Calculated properties

## amorphous Ga2O3, O atom (bonded to 4 Ga; 3.50 Å from the defect) at an O vacancy (charge +2; the missing O was bonded to 3 Ga; nearest metals Ga at 2.4 Å, Ga at 2.5 Å, Ga at 2.7 Å, Ga at 3.1 Å and Ga at 3.7 Å)
r2SCAN meta-GGA results
remark: not checked against measurements; a learned potential made the glass; includes a lasting rearrangement of the glass; without the cell's charged background, about 0.2 eV higher per unit of positive charge; with the core hole its sign may differ
initial-state O 1s core-level shift (CLS) from the mean O binding energy in the defect-free film: 0.71 eV
initial-state chemical shift of the O 1s XPS binding energy from the same atom's defect-free value: 0.32 eV